Computed values

Formula	Symmetry	Case	Method	Remark	¹⁷⁷Hf isotropic hyperfine parameter a$_{iso}$ [MHz]	¹⁷⁷Hf dipolar HFC A$_{dip}$ (A∥ = A$_{iso}$ + 2A_dip) [MHz]
baddeleyite-type hafnium(IV) oxide	-	H$_\text{i}$–In$_\text{Hf}$, charge +1, spin 1/2, about C1 symmetry, nucleus: Hf with 7 O at 2.05 to 2.27 Å, 2.11 Å from the atom with the most spin	PBEsol on HSE06 geometries	the isotropic part lacks core polarization	-12.5	-0.41
hafnium zirconate (HfZrO$_{4}$)	Pc, No. 7	point defect Pt$_\text{Hf}$, polar orthorhombic phase, Hf and Zr in alternate (001) planes, charge +1, spin 1/2, about C1 symmetry, nucleus: Hf with 7 O at 2.01 to 2.43 Å, 2.43 Å from the atom with the most spin	DD-PBE0 on HSE06 geometries	hardly checked against measurements for such a metal; the isotropic part lacks core polarization	-5.01	-0.23
HfSiO4	I41/amd	Fe on Hf's site, charge 0, spin 3, about C1 symmetry, nucleus: Hf with 8 O at 2.07 to 2.29 Å, 3.83 Å from the atom with the most spin	PBEsol on HSE06 geometries	hardly checked against measurements for such a metal; the ground state is unsure; not a gapped ground state in this method; the isotropic part lacks core polarization	-1.93	-0.12